Calculated properties

Compound & Space group & Theory & m_e* [m_0] \\
\hline
C6H8As2O4S & P21/m & rev-vdW-DF2 & 2.99 \\